First-principles data

With DFT (r2SCAN), we obtain for Ba$_{4}$Ir$_{3}$O$_{10}$ (#64) a bulk modulus B$_{0}$ of 108 GPa.
With DFT (r2SCAN), we obtain for Ca$_{2}$Cu$_{12}$Zn$_{5}$ (#166) a bulk modulus B$_{0}$ of 106 GPa.
With r²SCAN+rVV10, we obtain for ErScIn$_{6}$ (#123) a bulk modulus B$_{0}$ of 66 GPa.
Calculations on TlMgF3 (Pm-3m) with DFT (r2SCAN) yield a bulk modulus B$_{0}$ of 80 GPa.
Calculations on orthorhombic SrPbO$_{3}$ with r²SCAN+rVV10 yield a bulk modulus B$_{0}$ of 129 GPa.
With r²SCAN+rVV10, we obtain for Na$_{3}$InS$_{3}$ (#15) a bulk modulus B$_{0}$ of 29 GPa.
With r²SCAN+rVV10, we obtain for Cs3P2 (C2/c) a bulk modulus B$_{0}$ of 17 GPa.
With r²SCAN+rVV10, we obtain for KSbP$_{2}$Se$_{6}$ (#4) a bulk modulus B$_{0}$ of 19 GPa.